Simulation summary

r²SCAN predicts that InAs [F-43m, no. 216] (in uniaxial strain normal to (111), lateral lattice held) (remark: not checked against measurements) has a theoretical strength in uniaxial strain, taken at the first true-stress peak of 9.99 GPa, an engineering strain corresponding to the ideal tensile strength of 15 % and an ideal strength divided by the uniaxial-strain modulus of 0.092.